Q: What does DFT-HSE06 give for the (001) La3Bi2Te surface [Immm, no. 71] (13.8 Å slab) (remark: doubtful: it includes the strain energy of another functional's geometry)?
A: The γ_surf is 1.02 J/m^2.

Q: What does DFT-r2SCAN give for the (100) Nb2WSi2 surface [P4/mbm, no. 127] (9.8 Å slab)?
A: The γ_surf is 2.52 J/m^2.

Q: What does PET-OMat-S (machine-learned potential) give for the (110) surface of Sc4ZrRh5 [P4/mmm] (4.5 Å film)?
A: The γ_surf is 1.42 J/m^2.

Task: estimate the DFT-PBEsol result for the (110) surface of NbRhCuIn [F-43m] (8.9 Å film).
Answer: γ_surf 1.82 J/m^2

Task: estimate the HISS result for the (110) Ti4TaAl5 surface [P4/mmm, no. 123] (4.0 Å slab) (remark: doubtful: it includes the strain energy of another functional's geometry).
Answer: γ_surf 1.98 J/m^2

Task: estimate the DFT-r2SCAN result for the (001) scheelite-type UGeO4 surface (11.0 Å slab).
Answer: γ_surf 0.92 J/m^2

Task: estimate the DFT-HSE06 result for the (110) surface of NbRuCu [I4mm] (4.6 Å film) (remark: doubtful: it includes the strain energy of another functional's geometry).
Answer: γ_surf 2.22 J/m^2

Task: estimate the DFT-PBEsol result for the (10-11) CoCu6 surface [R-3m, no. 166] (10.8 Å slab).
Answer: γ_surf 1.98 J/m^2